compound	space group	functional	remark	alloy formation energy referenced to the Cmce phases of phosphorus and arsenic [meV per atom]
As5P3	P1	r2SCAN+D4+SOC	doubtful: it includes the strain energy of another functional's geometry	35.90